Simulation summary

formula & symmetry & case & theory & result \\
\hline
MoAl$_5$ & R32 & - & MACE-MPA-0 (machine-learned potential) & lowest zone-centre optic mode frequency (negative when imaginary) 156.3 cm⁻¹ \\
CFN & I4mm & under an applied pressure of 4 GPa & HSE06+D3 & lowest zone-centre optic mode frequency (negative when imaginary) 201.1 cm⁻¹ \\
PdAuSb$_2$ & P$\bar{3}$m1 & - & MACE-MPA-0 (machine-learned potential) & lowest zone-centre optic mode frequency (negative when imaginary) 46.09 cm⁻¹ \\
ordered Al$_{0.5}$In$_{0.5}$CrO$_4$ & P$\bar{3}$m1 & - & r2SCAN & lowest zone-centre optic mode frequency (negative when imaginary) -41.38 cm⁻¹ \\
ordered In$_{0.8}$Ga$_{0.2}$Sb$_{0.8}$As$_{0.2}$ & I$\bar{4}$m2 & - & MACE-MPA-0 (machine-learned potential) & lowest zone-centre optic mode frequency (negative when imaginary) 38.00 cm⁻¹ \\
VNi$_4$Si$_5$ & P3m1 & - & MACE-MPA-0 (machine-learned potential) & lowest zone-centre optic mode frequency (negative when imaginary) 79.30 cm⁻¹ \\
Ba2BiNbO6 & I4/m & - & MACE-MPA-0+D3(BJ) (machine-learned potential) & lowest zone-centre optic mode frequency (negative when imaginary) -37.84 cm⁻¹ \\
Hg2BeSeTe2 & P3m1 & - & PET-OMat-S (machine-learned potential) & lowest zone-centre optic mode frequency (negative when imaginary) 20.82 cm⁻¹ \\
C$_4$H$_5$BrN$_2$O & P$\bar{1}$ & under an applied pressure of 2 GPa & PET-MAD-S 1.6+D3(BJ) (machine-learned potential) & lowest zone-centre optic mode frequency (negative when imaginary) 51.60 cm⁻¹ \\
MgMoMn2B4 & Pmmm & - & SevenNet-l3i5 (machine-learned potential) & lowest zone-centre optic mode frequency (negative when imaginary) 96.72 cm⁻¹ \\
TaCo$_2$Pd & Pmmn & - & PET-OMat-S (machine-learned potential) & lowest zone-centre optic mode frequency (negative when imaginary) 90.91 cm⁻¹ \\
NaScBi$_2$O$_6$ & R3 & - & PBEsol & lowest zone-centre optic mode frequency (negative when imaginary) 114.9 cm⁻¹ \\
AsSeBr & P3m1 & - & rev-vdW-DF2 & lowest zone-centre optic mode frequency (negative when imaginary) 87.00 cm⁻¹; E$_{onset}$ (α = 10 μm⁻¹) 1.522 eV; reflectivity R(λ = 589 nm) 45.03 %; real refractive index (589 nm) 4.775; k at 589 nm 1.183; real refractive index (193 nm) 0.720 \\
ordered SrZr$_{0.5}$Hf$_{0.5}$O$_3$ & C2/m & - & SevenNet-0 (machine-learned potential) & lowest zone-centre optic mode frequency (negative when imaginary) 73.44 cm⁻¹ \\
ordered Cs$_2$CuP$_{0.5}$Sb$_{0.5}$ & Amm2 & - & PBEsol & lowest zone-centre optic mode frequency (negative when imaginary) 37.08 cm⁻¹ \\
Ce$_2$HfN$_2$S$_2$ & I4/mmm & - & MACE-MPA-0 (machine-learned potential) & lowest zone-centre optic mode frequency (negative when imaginary) 63.91 cm⁻¹ \\